Formula & Symmetry & Method & Remark & Calculated Hubbard-I band gap, where it vanishes or is determined by a 4f level [eV] \\
\hline
CaCeAlGeO6 & R3 & PBEsol with Hubbard-I f levels & probably, if the other bands' is wider than in PBEsol & 4.2 \\